DFT results

With RPBE//rev-vdW-DF2, we obtain for Ru(CH3NC(CH2)NCH3)(Me-amd)(CO)2 adsorbed on Ru(10-11) (Me-amd: N,N'-dimethylacetamidinate) (remark: the same calculation in rev-vdW-DF2 missed its lab check) an energy of formation from Ru(s), CH4(g), NH3(g), H2O(g) and H2(g) of 14.37 eV. With r²SCAN+rVV10//rev-vdW-DF2, we obtain for MoHCp adsorbed on Mo(110) (remark: the same calculation in rev-vdW-DF2 missed its lab check) a formation energy (reference species: Mo(s), CH4(g), H2(g)) of 4.41 eV.